{"formula": "oxygen-vacancy–sulfur complex near the interface of o-Hf0.5Zr0.5O2(100) grown on a-SiO2", "case": "0.7 Å into the orthorhombic Hf0.5Zr0.5O2 from interface 1", "xc": "HISS", "remark": "one site in one model; a lower state of another sort isn't counted; not checked against measurements", "E_bind of S (isolated-atom reference, positive = stable against loss of the atom), same charge +2 with and without the atom [eV]": 0.73, "binding energy (positive if bound) relative to a free S atom (Fermi level at mid-gap of orthorhombic Hf0.5Zr0.5O2) [eV]": 0.84}
{"formula": "V_O–S complex near the a-HfO2/a-SiO2 interface", "case": "1.2 Å into the amorphous HfO2 from interface 1", "xc": "r²SCAN", "remark": "one site in one model; the defect moves or rebonds away from this site; includes a wider rearrangement of the stack; an unsure charge correction; not checked against measurements", "E_bind of S (isolated-atom reference, positive = stable against loss of the atom), same charge +1 with and without the atom [eV]": 4.05}
{"formula": "V_O–S complex near the a-HfO2/a-InGa3Zn2O8 interface", "case": "0.7 Å into the amorphous InGa3Zn2O8 from interface 1", "xc": "r²SCAN", "remark": "one site in one model; a nearby site is lower; a lower state of another sort isn't counted; a lower structure may be missing; includes a wider rearrangement of the stack; an unsure charge correction; not checked against measurements", "detachment energy of sulfur as a free atom when the Fermi level lies at the valence band edge of amorphous InGa3Zn2O8 [eV]": 9.49, "dissociation energy for release of a free S atom, EF at midgap of a-InGa3Zn2O8 [eV]": 6.07}
{"formula": "a Si dangling bond (backed by two N and one O) with added S near the interface of Si4O5N2 on Si(001)", "case": "1.9 Å into the amorphous Si4O5N2 from interface 1", "xc": "HISS", "remark": "one site in one model; the site was built around H, so may be tight; a lower structure may be missing; not checked against measurements", "E_bind of S (isolated-atom reference, positive = stable against loss of the atom), same charge 0 with and without the atom [eV]": 3.40, "E_bind of S (isolated-atom reference, positive = stable against loss of the atom), same charge -1 with and without the atom [eV]": 4.66, "binding energy relative to an isolated S atom with the Fermi level at the Si valence band maximum (positive = bound) [eV]": 2.11, "binding energy relative to an isolated S atom with the Fermi level at Si midgap (positive = bound) [eV]": 2.82, "S binding energy with respect to the isolated atom, Fermi energy at the conduction-band edge of Si (positive if binding is favourable) [eV]": 4.09}